cubic perovskite MgKF$_3$ (1 0 0) by DFT-r2SCAN -> surface energy 0.60 J/m2
Ga$_5$AgSe$_8$ [#38] by DFT-HSE06 -> computed band gap 1.23 eV